DFT results

Formula & Space group & System & Functional & Remark & Solute-vacancy binding energy (positive if they attract) [eV] \\
\hline
AlTi$_{2}$C & P6$_{3}$/mmc & vacancy-mediated lithium diffusion, substitutional on the Al site, paired with V_Al & PBEsol on r²SCAN geometries & not checked against measurements; a structure wasn't relaxed in its final electronic state & 0.03 \\
rhodium aluminide & Pm$\bar{3}$m & vacancy-mediated magnesium diffusion, substitutional on the Al site, paired with V_Al & optB86b-vdW on r²SCAN geometries & not checked against measurements & -0.08 \\
trimolybdenum silicide & Pm$\bar{3}$n & vacancy-mediated silver diffusion, substitutional on the Mo site, paired with V_Mo & RPBE on r²SCAN geometries & not checked against measurements & 1.46 \\
AlSc & Pm$\bar{3}$m & vacancy-mediated niobium diffusion, substitutional on the Al site, paired with V_Al & PBEsol on r²SCAN geometries & not checked against measurements & -0.15 \\